Simulation summary

TiSiC2 (P3m1) by GGA-PBE => length of lattice vector a 3.210 angstrom, lattice parameter c 21.20 angstrom
AlYLa2O6 (R-3, no. 148) by GGA-PBE => length of lattice vector a 5.802 angstrom, lattice parameter c 13.75 angstrom